Calculated properties

Crystal, Space group, Method, Calculated band-gap energy [eV], observed
GeS, P3m1, OFR2, 0.63, GeS (Pnma): band gap 1.8 eV (300 K)